Computed values

compound & space group & functional & remark & energy of mixing ΔE$_{mix}$ (reference states: RbMgH$_3$ and RbZnH$_3$, both in space group Pm$\bar{3}$m) [meV/atom] \\
\hline
Rb$_2$MgZnH$_6$ & Fm$\bar{3}$m & r2SCAN meta-GGA & doubtful: it includes the strain energy of another functional's geometry & 8.247 \\